Calculated properties

Q: What does LDA give for YTaO4 (yttrium tantalum oxide) (Cmmm, orthorhombic) (remark: doubtful)?
A: The effective mass of electrons is 0.86 m0.

Task: estimate the vdW-DF-cx result for MgZn2O3 (magnesium zinc oxide) (Imm2, orthorhombic) (under 10 GPa).
Answer: effective mass of electrons 0.24 m0

Task: estimate the PBEsol result for Li2SrNb2O7 (Cmcm) (-0.5% uniaxial strain along [010]).
Answer: effective mass of electrons 0.45 m0

Q: What does LDA give for cubic MoF6 (remark: doubtful)?
A: The effective mass of electrons is 6.13 m0.

Task: estimate the PBEsol result for a two-dimensional crystal of CrOBr (-3% in-plane biaxial strain).
Answer: effective mass of electrons 0.90 m0

Task: estimate the GFN1-xTB (tight binding) result for GeSi3 (Cm) (-1% uniaxial strain along [001]) (remark: doubtful: the gap is so narrow that the bands may be inverted).
Answer: effective mass of electrons 0.33 m0

Task: estimate the BLYP result for Cd3HgZn2Te6 (P3m1).
Answer: effective mass of electrons 0.04 m0

Q: What does PBE give for ordered Ge0.5Si2.5N4 (Pm, monoclinic) (-1.5% uniaxial deformation along [010]) (remark: doubtful)?
A: The effective mass of electrons is 0.77 m0.

Task: estimate the r2SCAN result for CuAlCl4 (copper aluminum chloride) (P2/m, monoclinic) (+2.4% uniaxial deformation along [100]).
Answer: effective mass of electrons 0.49 m0

Task: estimate the SCAN result for ordered Sn0.5Si0.5O2 (Cmmm, orthorhombic) (biaxial ε∥ = -2%, (001) plane).
Answer: effective mass of electrons 0.30 m0

Q: What does rSCAN give for InGa3Al3Sb7 (indium gallium aluminum antimonide) (Cm, monoclinic) (remark: doubtful)?
A: The effective mass of electrons is 0.18 m0.

Task: estimate the PBE+U result for LiMn2N2F2 (Cm) (+1% biaxial strain in the (001) plane, other dimensions held) (remark: not the ground state; doubtful).
Answer: effective mass of electrons 0.92 m0

Q: What does PBEsol give for InB2AlP4 (Amm2, orthorhombic) (remark: doubtful: the k-points may have missed a band edge, or a crossing of bands)?
A: The effective mass of electrons is 0.51 m0.

Task: estimate the PBE+D3(BJ) result for WMoS4 (R3m).
Answer: effective mass of electrons 0.59 m0

Q: What does LDA give for Sc2AlGaO6 (R3)?
A: The effective mass of electrons is 0.60 m0.

Task: estimate the optB88-vdW result for Na2PdC2 (sodium palladium carbide) (P-3m1, trigonal) (under 2.5 GPa).
Answer: effective mass of electrons 0.21 m0

Task: estimate the PBEsol result for SiO2 (P6222, hexagonal) (biaxial ε∥ = +0.5%, (0001) plane).
Answer: effective mass of electrons 0.52 m0
In the lab, SiO2 (amorphous) shows an electron mass of 0.5 m_e (film, tunnelling effective mass, thermally grown thin oxide, Fowler-Nordheim tunnelling).

Q: What does LDA give for PI3 (R-3, rhombohedral) (under 2 GPa)?
A: The effective mass of electrons is 0.49 m0.

Q: What does PBE+D3(BJ) give for Sb2S3 (C2/m, monoclinic)?
A: The effective mass of electrons is 0.23 m0.

Q: What does PBE give for Cs2PbGeI6 (Fm-3m)?
A: The effective mass of electrons is 0.12 m0.

Q: What does r2SCAN give for ZrWO5 (zirconium tungsten oxide) (I4mm, tetragonal) (constrained to the TiWO5 lattice)?
A: The effective mass of electrons is 0.45 m0.

Q: What does LDA give for ScGe2SbTe5 (P3m1, trigonal) (remark: doubtful: the gap is so narrow that the bands may be inverted)?
A: The effective mass of electrons is 0.18 m0.

Q: What does LAK give for Ti3GeO8 (P2) (on the lattice of Sn3GeO8)?
A: The effective mass of electrons is 1.44 m0.

Q: What does PBEsol give for ScInAl2N4 (scandium indium aluminum nitride) (P2/m, monoclinic) (remark: doubtful)?
A: The effective mass of electrons is 0.55 m0.